DFT results

r2SCAN+rVV10 gives monoclinic (P21/c) ZrO2 where Ta occupies 12.5% of the cation sites and N occupies 6.25% of the anion sites (fully relaxed Zr28Ta4O60N4 supercell, one special quasi-random structure) an ε_r^S (static, mean) of 21.0, a lowest principal static κ at fixed strain of 16.9, a middle principal static relative permittivity at fixed strain of 22.8 and a highest principal static k value at fixed strain of 23.5.